Computed values

formula; system; functional; remark; result
amorphous Ga-Zn oxide (Ga:Zn = 1:5); Zn atom (bonded to 4 O at 1.91 to 2.10 Å), defect-free, quenched sample 6; r2SCAN; "such values missed their lab check; a learned potential made the glass"; "⁶⁷Zn quadrupolar coupling constant C_Q 19.0 MHz; EFG tensor asymmetry 0.77"
amorphous indium gallium zinc oxide with an atomic ratio of In:Ga:Zn = 4:2:3; "Zn atom (bonded to 4 O; 3.39 Å from the defect) at an O vacancy with one H 3.7 Å away (charge -1; as H on metal; the missing O was bonded to 1 In, 1 Ga and 2 Zn; the metals nearest to the vacant site are Zn at 1.6 Å, In at 2.0 Å, In at 2.2 Å, Zn at 2.3 Å and Ga at 3.0 Å)"; r2SCAN; "such values missed their lab check; a learned potential made the glass; it may ionize in a larger cell; metals trap two of the electrons, and in HSE06 such forms are almost never as stable as charge +1; the sign means little, as η is near 1"; "⁶⁷Zn quadrupolar coupling constant C_Q -15.0 MHz; EFG tensor asymmetry 0.99"
amorphous indium gallium zinc oxide with an atomic ratio of In:Ga:Zn = 2:1:3; "Zn atom (bonded to 4 O; 3.56 Å from the defect) at an O vacancy holding two H (charge 0; as two H on metals; the missing O was bonded to 1 Ga and 3 Zn; nearest metals Zn at 1.9 Å, Zn at 2.0 Å, Zn at 2.5 Å, Ga at 3.2 Å and Zn at 3.3 Å)"; r2SCAN; "such values missed their lab check; a learned potential made the glass"; "⁶⁷Zn quadrupolar coupling constant C_Q 18.9 MHz; EFG tensor asymmetry 0.32"
amorphous oxide of Ga and Zn in the atomic ratio 1:2; Zn atom (bonded to 4 O at 1.91 to 2.07 Å), quenched structure 4, no defects; HSE06 on r²SCAN geometries; "such values missed their lab check; a learned potential made the glass"; ⁶⁷Zn quadrupolar coupling constant C_Q 32.1 MHz